Computed values

Q: What does r²SCAN+rVV10 give for a surface O atom (bonded to H and Zn, and to Si of the adsorbate; donating an H bond to O; 0.6 Å above the adsorbate-free surface's top heavy atom) beside intact adsorbed trisilylamine on hydroxylated wz-ZnO(0001) (5.6 μ-OH nm⁻²) (surface coverage 0.92 nm⁻²) (remark: the slab has an unscreened polarization field; at best metastable, as a reacted form is lower; a bond of the surface opens)?
A: The bond length O-H is 1.00 Å, the bond length O-Zn is 2.01 Å, the bond length O-Si (to the adsorbate) is 1.75 Å and the hydrogen-bond length from H to its acceptor (donated to O) is 1.63 Å.

Q: What does r²SCAN ΔSCF on r²SCAN+rVV10 geometries give for a surface Si atom (bonded to 3 N and H; 0.4 Å below the adsorbate-free surface's top heavy atom) beside intact adsorbed SiH3(NiPr2) on bare β-Si₃N₄ (0001) surface (surface coverage 0.67 nm⁻²) (remark: its lab check passed, but had no case like this; the surface is metastable, as it has a lower form; at best metastable, as a reacted form is lower)?
A: The core-level Si 2p3/2 binding energy (from the vacuum level of the adsorbate-free surface, calibrated to one measured line) is 106.97 eV, the core-level Si 2p3/2 binding-energy shift (relative to the substrate's own line) is 0.16 eV, the initial-state part of the Si 2p3/2 shift (relative to the substrate's own line) is 0.34 eV and the final-state (screening) part of the Si 2p3/2 shift (relative to the substrate's own line) is -0.18 eV.

Task: estimate the r²SCAN ΔSCF on r²SCAN+rVV10 geometries result for a Cl atom (bonded to Zr of the surface) of intact adsorbed Si2Cl6 on hydroxylated monoclinic ZrO2(-111), with 4.5 bridging OH per nm² (coverage 0.75 per nm²) (remark: not checked against measurements; partly dissociated, with a bond stretched by over 18%; a bond of the surface opens).
Answer: core-level Cl 2p3/2 binding-energy shift (relative to Cl bonded to Si in gaseous Si2Cl6) -3.31 eV, initial-state part of the Cl 2p3/2 shift (relative to Cl bonded to Si in gaseous Si2Cl6) -1.68 eV and final-state (screening) part of the Cl 2p3/2 shift (relative to Cl bonded to Si in gaseous Si2Cl6) -1.63 eV

Task: estimate the r²SCAN result for a defect pair of Al replacing Ge and As replacing Ge in argutite (GeO₂) (charge 0, atom: Al with 6 O at 1.87 to 1.91 Å, part of the defect).
Answer: Bader charge of Al (ground state) 2.54 e